Computed values

- Zr4Co3NiSi4 (space group No. 6), shear strain of +0.75% between the [010] and [001] directions: OFR2 D(E) averaged from about 0.4 eV below to about 0.4 eV above EF 0.686 states/eV per atom
- Cu2CdIn2Se5 (space group Cm), -0.8% biaxial strain in the (001) plane: DFT (r2SCAN) cell parameter a 21.48 Å, lattice parameter b 4.129 Å, length of lattice vector c 5.914 Å, calculated density 5.683 g/cm3, mean NN distance 2.471 Å, smallest first-neighbour distance of indium 2.582 Å